Rb2SrSn2Se4(010) surface (space group C2/m), film thickness 8.4 Å
functional: TM
computed band gap: 1.34 eV

BiAlB2O6 (space group C2)
functional: HSE06@PBE
computed band gap: 5.55 eV

Y2RhSi2, (100) film, about 13 Å thick (on the ordered crystal's own axes), with Sc for the outermost Y
functional: DFT-r2SCAN
computed band gap: 0.00 eV

ordered K0.5Na0.5HgBr3(11-20) surface (space group R-3), film thickness 14.2 Å
functional: EV93
computed band gap: 2.76 eV

SnTe3(110) surface (space group P4/mmm), film thickness 18.9 Å
functional: DFT-PBEsol
computed band gap: 0.00 eV

RuSn5Pb3 (space group P-62m)
functional: r2SCAN+SOC
computed band gap: 0.00 eV

Y2HfGa2 (space group P4/mbm)
functional: DFT-HSE06
computed band gap: 0.00 eV

ordered Ga0.5Al0.5As0.25Sb0.75 (space group Cm)
functional: DFT-r2SCAN
computed band gap: 0.00 eV